- decomposition of adsorbed MoO((CH3)3CN) to adsorbed Mo((CH3)3CN) and adsorbed O on Mo(111): rev-vdW-DF2 r(Mo···O) of the scissile bond in the transition structure 2.94 Å, magnitude of the imaginary vibrational wavenumber at the saddle point, slab kept rigid 64 cm^-1, net Bader charge of the adsorbate at the transition state -1.44 e, ZPE correction to E_a,fwd -0.01 eV